[r2SCAN] monoclinic Pd3IrB2 [Pm]: mean net atomic charge of Ir from Bader analysis = -0.44 e, mean net atomic charge of Pd from Bader analysis = -0.04 e, mean net atomic charge of B from Bader analysis = 0.28 e
[r2SCAN+rVV10] monoclinic AuAgCl2 [C2/m]: mean net atomic charge of Ag from Bader analysis = 0.58 e, mean net atomic charge of Au from Bader analysis = 0.29 e, mean net atomic charge of Cl from Bader analysis = -0.43 e
[r2SCAN+rVV10] monoclinic C14H10Cl4 [P21]: mean net atomic charge of C from Bader analysis = 0.02 e, mean net atomic charge of H from Bader analysis = 0.07 e, mean net atomic charge of Cl from Bader analysis = -0.25 e
[r2SCAN] cubic Pd7Ca [Fm-3m]: mean net atomic charge of Ca from Bader analysis = 1.31 e, mean net atomic charge of Pd from Bader analysis = -0.19 e
[r2SCAN+U] NpNbO4 [C2/c]: mean net atomic charge of Np from Bader analysis = 2.27 e, mean net atomic charge of Nb from Bader analysis = 2.77 e, mean net atomic charge of O from Bader analysis = -1.26 e
[r2SCAN] tetragonal Zn4Au3La2Ge [P-4m2]: mean net atomic charge of La from Bader analysis = 1.65 e, mean net atomic charge of Au from Bader analysis = -1.17 e, mean net atomic charge of Zn from Bader analysis = 0.18 e, mean net atomic charge of Ge from Bader analysis = -0.51 e
[r2SCAN] orthorhombic AlZnLa [Pnma]: mean net atomic charge of La from Bader analysis = 1.26 e, mean net atomic charge of Zn from Bader analysis = -1.07 e, mean net atomic charge of Al from Bader analysis = -0.19 e
[r2SCAN+rVV10] triclinic C6H4CuN5 [P-1]: mean net atomic charge of Cu from Bader analysis = 0.79 e, mean net atomic charge of C from Bader analysis = 0.35 e, mean net atomic charge of N from Bader analysis = -0.65 e, mean net atomic charge of H from Bader analysis = 0.08 e
[r2SCAN] tetragonal Ga2Zr5Si [I4/mcm]: mean net atomic charge of Zr from Bader analysis = 1.05 e, mean net atomic charge of Ga from Bader analysis = -1.60 e, mean net atomic charge of Si from Bader analysis = -2.05 e
[r2SCAN+rVV10] monoclinic TcPbCl6 [C2/m]: mean net atomic charge of Pb from Bader analysis = 1.38 e, mean net atomic charge of Tc from Bader analysis = 1.71 e, mean net atomic charge of Cl from Bader analysis = -0.52 e
[r2SCAN+rVV10] monoclinic Bi3Pd2Sr [C2/m]: mean net atomic charge of Sr from Bader analysis = 1.37 e, mean net atomic charge of Pd from Bader analysis = -0.72 e, mean net atomic charge of Bi from Bader analysis = 0.02 e
[r2SCAN] cubic Ti4N [Pm-3m]: mean net atomic charge of Ti from Bader analysis = 0.52 e, mean net atomic charge of N from Bader analysis = -2.09 e